Calculated properties

Q: What does harmonic transition-state theory on RPBE//rev-vdW-DF2 give for O3* → O2* + O* on Ir(111) at a MeCp precoverage of 1.2 nm⁻² (1.61 nm² of surface per periodic cell) (remark: an adsorbed state may be short-lived; it may split as it lands; no saddle, as the path falls straight to the products)?
A: The log10 kf(200 °C) in s⁻¹ is 11.5, the log10 kf(300 °C) in s⁻¹ is 11.6 and the log10 kf(400 °C) in s⁻¹ is 11.6.

Task: estimate the transition-state theory on RPBE with r²SCAN+rVV10's prefactor result for a single ruthenium adatom on two pseudomorphic layers of Ir on Ru(0001) (remark: not checked against measurements; functionals disagree on its spin; the added element's arrangement is assumed).
Answer: jump rate per path along the easiest diffusion direction at 25 °C 2.2e+06 s⁻¹, jump rate per path along the easiest diffusion direction at 100 °C 3.7e+07 s⁻¹, jump rate per path along the easiest diffusion direction at 250 °C 9.2e+08 s⁻¹ and jump rate per path along the easiest diffusion direction at 400 °C 5.4e+09 s⁻¹

Q: What does transition-state theory on ωB97M-V//r²SCAN+rVV10 with a CCSD(T) cluster correction give for the reaction OH* + EtSH → SEt* + H2O (surface group's replacement) on α-cristobalite SiO2(101) with 4.9 single silanols per nm² (1.63 nm² cell) (remark: not checked against measurements)?
A: The log10 of the rate coefficient in s⁻¹ for crossing the barrier out of the adsorbed state at 300 °C is -3.6 and the log10 of the rate coefficient in s⁻¹ for crossing the barrier out of the adsorbed state at 400 °C is -1.2.

Q: What does ωB97X-D3(BJ) give for gaseous Hf(OC6H5)(N(CH3)2)2Cp?
A: The total dipole moment is 1.77 D.